DFT results

In the lab, unstrained BeTe (F-43m) shows a refractive index of 2.65 (at 589 nm). In the lab, unstrained BeTe (zinc blende, F-43m) shows an electronic permittivity of 7 (298 K, infrared reflection).
Task: estimate the r²SCAN result for BeTe in No. 136 (uniaxial strain ∥ [110]: +2%, transverse dimensions constant).
Answer: frequency of the lowest Γ-point optical mode (negative values denote imaginary frequencies) 29.60 1/cm, average ε_∞ 6.492 and mean long-wavelength refractive index 2.548